Compound & Symmetry & System & Theory & Remark & Result \\
\hline
PbZnTe$_2$ & #156 & sheet, layer count 2 & PET-OMAD-S+D3(BJ) (machine-learned potential) & - & cleavage energy 0.55 J/m² \\
Sn$_2$Ge$_2$SSe$_7$ & #156 & neutral S antisite on the Se site (site 4 of 7), 36-atom simulation cell, with respect to the elemental phases & r2SCAN+D3(BJ) & - & formation energy -0.28 eV \\
Zr4TaN4 & I4/m & (001) surface, 4.6 Å film & rev-vdW-DF2 & doubtful: it includes the strain energy of another functional's geometry & surface energy 1.89 J/m² \\
Mg$_3$Se$_2$S & #6 & - & r2SCAN+rVV10 & - & mean electron effective mass 0.23 electron masses \\
Y$_2$Sc$_2$CSb$_2$ & #139 & (100) surface, slab thickness = 4.4 Å & r2SCAN meta-GGA & - & density of states within about 0.2 eV of the Fermi level 1.147 states/eV per atom \\
Cs$_2$AlH$_3$F$_2$ & #38 & - & HSE06 hybrid DFT & - & volume 20.7 Å³ per atom \\
YScNi$_2$Zn & #44 & - & r2SCAN meta-GGA & - & lattice constant a 4.156 Å; lattice constant b 5.233 Å; lattice constant c 7.803 Å; density 6.195 g/cm³; mean distance to the nearest neighbour 2.550 Å; shortest distance between two atoms 2.410 Å \\
Nb$_2$RhAl$_3$ & #194 & (10-10) surface, slab thickness = 13.5 Å & r2SCAN+SOC & - & density of states within about 0.2 eV of the Fermi level 0.471 states/eV per atom \\